First-principles data

- As₃Be₃H₃Mg₂Zn in R3: LDA (remark: doubtful: it includes the strain energy of another functional's geometry) energy of mixing ΔE_mix (reference states: MgBeAsH and ZnBeAsH, both in space group P3m1) 11.80 meV atom⁻¹